Computed values

Within HSE06, BaCaAg2As2 (No. 164) (-0.75% uniaxial strain along [11-20]) is found to have a unit-cell parameter a of 4.559 Å, a lattice constant c of 8.347 Å, a crystallographic density D_x of 6.033 g/cm³, a nearest-neighbor distance averaged over all atoms of 2.853 Å, a shortest As nearest-neighbour distance of 2.628 Å and a d_max from As to its first coordination shell of 2.636 Å.